DFT results

Task: estimate the r2SCAN+rVV10 result for the (100) facet of trinickel silicide (Ni<sub>3</sub>Si) (space group I4/mmm, No. 139) (5.2 Å thick).
Answer: electron work function 4.9 eV

Task: estimate the r2SCAN result for the (100) surface of TaSn2 (space group Fddd) (5.6 Å film).
Answer: calculated bandgap 0.0 eV

Task: estimate the SOGGA result for the (110) surface of Sc5Sb4S (space group I4/mmm) (11.4 Å film).
Answer: calculated bandgap 0.0 eV

Q: What does PBEsol give for a Sb<sub>As</sub> center in La<sub>5</sub>In<sub>2</sub>As (space group I4/mcm, No. 140) (1/4 substitution)?
A: The electronic density of states near the Fermi level (within about 0.4 eV) is 0.998 states/eV per atom.

Task: estimate the HSE06 result for the ZrPS (100) surface (space group P4/nmm, No. 129) (3.6 Å thick) (remark: doubtful: this k-mesh is coarse for a metal).
Answer: electron work function 4.7 eV

Q: What does rVV10 give for a neutral V<sub>Se</sub> center (site 1 of 4) in NbWMo<sub>2</sub>Se<sub>8</sub> (space group Imm2, No. 44) (pure-element reservoirs, 24-atom supercell) (remark: doubtful: the cells may differ in a second way, such as a distortion that only some of them made, so their differences needn't come from the stated change)?
A: The defect formation energy is 2.4 eV.

Task: estimate the r2SCAN result for the (110) facet of ytterbium(II) bromide (YbBr<sub>2</sub>) (space group Pbcn, No. 60) (10.1 Å thick).
Answer: ionization potential (IP) 3.5 eV

Q: What does LDA+U give for a F<sub>O</sub> center (next to 3 Na, 2 Ni and 1 Pb) in Na<sub>2</sub>NiPbO<sub>4</sub> (space group P2/m, No. 10) (with 25% fluorine)?
A: The total magnetic moment per cell is 0.999 μB and the max. atomic spin moment m<sub>s</sub> is 0.315 μB.

Q: What does r2SCAN give for a neutral V<sub>Sb</sub> center (site 2 of 5) in In<sub>6</sub>AsSb<sub>5</sub> (space group C2, No. 5) (pure-element reservoirs, 36-atom supercell)?
A: The defect formation energy is 2.5 eV.

Task: estimate the r2SCAN result for a Cu<sub>Pd</sub> center in CaPdAl<sub>6</sub> (space group P4/mmm, No. 123) (1/4 substitution).
Answer: electronic density of states near the Fermi level (within about 0.4 eV) 0.258 states/eV per atom

Task: estimate the r2SCAN+D3(BJ) result for InGa5TeSe3S2 (space group Cm).
Answer: crystallographic density D<sub>x</sub> 4.834 g cm⁻³, mean nearest-neighbour distance 2.424 Å, a-axis length 16.56 Å, lattice constant b 3.798 Å, cell length c 12.13 Å and lattice angle β of the conventional cell 126.6 degrees

Task: estimate the BLYP result for the MgCd<sub>2</sub>Zn<sub>2</sub>Se<sub>5</sub> (11-20) surface (space group R3m, No. 160) (4.1 Å thick) (remark: doubtful: it includes the strain energy of another functional's geometry).
Answer: surface energy σ 0.2 J/m²

Task: estimate the PBEsol result for InAl<sub>4</sub>As<sub>2</sub>Sb<sub>3</sub> (space group R3m, No. 160).
Answer: heat of formation -0.2 eV per atom

Q: What does HSE06 give for a (110) thin film of BaY<sub>2</sub>Ag<sub>3</sub> (thickness: approx. 8 Å, indexing: ordered cell, substitution: Eu for outermost Ba)?
A: The total magnetic moment per atom is 0.8 Bohr magnetons per atom.

Q: What does r2SCAN give for Rb substituting for K in KBrF6 (space group R-3m) (1 in 8)?
A: The calculated largest eigenvalue gap in the neighborhood of the Fermi level is 4.112 eV and the calculated energy gap between occupied and unoccupied states is 4.112 eV.

Task: estimate the PBEsol result for the Pd<sub>2</sub>NiF<sub>8</sub> (100) surface (space group C2/m, No. 12) (13.4 Å thick) (remark: not the ground state).
Answer: surface energy σ 0.8 J/m²

Task: estimate the Stillinger-Weber (force field) result for ordered CdSe<sub>0.25</sub>S<sub>0.75</sub> (space group Amm2, No. 38).
Answer: θ<sub>D</sub>^el 272.7 K

Task: estimate the r2SCAN result for an Al<sub>As</sub> center in SrIr<sub>2</sub>As<sub>2</sub> (space group I4/mmm, No. 139) (1/10 substitution).
Answer: energy of substitution -0.4 eV

Q: What does HSE12s give for O substituting for N in LaVN2 (space group P31) (1 in 18)?
A: The electronic density of states near the Fermi level (within about 0.4 eV) is 0.463 states/eV per atom.

Task: estimate the MACE-MPA-0 (machine-learned potential) result for a neutral Mg<sub>Cu</sub> center (site 2 of 2) in MgCu<sub>6</sub>Al (space group P-6m2, No. 187) (pure-element reservoirs, 24-atom supercell).
Answer: defect formation energy 0.4 eV

Task: estimate the LDA result for LiZrCuAu<sub>3</sub> (space group R3m, No. 160) (remark: doubtful: it includes the strain energy of another functional's geometry).
Answer: enthalpy of mixing ΔH<sub>mix</sub> from the F-43m end members LiZrCu<sub>4</sub> and LiZrAu<sub>4</sub> -60.97 meV/atom

Q: What does HSE06 give for a Mn<sub>Cu</sub> center in lautite (CuAsS) (1/8 substitution) (remark: doubtful: it includes the strain energy of another functional's geometry)?
A: The energy of substitution is -0.3 eV.

Task: estimate the PBEsol result for In<sub>4</sub>Bi (space group C2/m, No. 12).
Answer: shortest nearest-neighbor distance 3.174 Å

Q: What does HSEsol give for CuSO4 (space group P-42c)?
A: The total magnetic moment per atom is 0.2 Bohr magnetons per atom.

Task: estimate the HSE06 result for the (11-20) surface of KRhSe2 (space group R3m) (7.7 Å film).
Answer: ionization potential (IP) 4.1 eV

Task: estimate the AM05 result for an In<sub>Si</sub> center in B2 iron monosilicide (1/16 substitution) (remark: doubtful: the average over energy may be far from the value at the Fermi level itself, and can even change the other way).
Answer: electronic density of states near the Fermi level (within about 0.4 eV) 0.345 states/eV per atom

Q: What does MACE-MPA-0 (machine-learned potential) give for the AuCuIn<sub>4</sub> (101) surface (space group P4/mmm, No. 123) (14.8 Å thick)?
A: The surface energy σ is 0.5 J/m².

Task: estimate the r2SCAN result for a Pt<sub>Ni</sub> center in La<sub>2</sub>YNi (space group P4mm, No. 99) (1/8 substitution).
Answer: electronic density of states near the Fermi level (within about 0.4 eV) 1.171 states/eV per atom

Task: estimate the r2SCAN+rVV10 result for Mg<sub>7</sub>AgSi<sub>4</sub> (space group P-1, No. 2) (closely spaced impurity pair) (remark: doubtful: it includes the strain energy of another functional's geometry).
Answer: pair binding energy (negative = bound) 0.095 eV

Q: What does PBEsol give for the (010) surface of Pd6Ag5Bi (space group Cmmm) (18.7 Å film)?
A: The electron work function is 4.8 eV.

Q: What does optB88-vdW give for a H<sub>O</sub> center (site 4 of 6) in P<sub>2</sub>WO<sub>8</sub> (space group P-1, No. 2) (1/32 substitution)?
A: The calculated largest eigenvalue gap in the neighborhood of the Fermi level is 2.045 eV and the calculated energy gap between occupied and unoccupied states is 0.000 eV.

Q: What does HSE06 give for La substituting for Ba in BaCuGe3 (space group I4mm) (1 in 5) (remark: doubtful)?
A: The energy of substitution is -0.5 eV.